Task: estimate the WC result for trigonal FeCoAl (space group P3m1, trigonal).
Answer: calculated bandgap energy 0.00 eV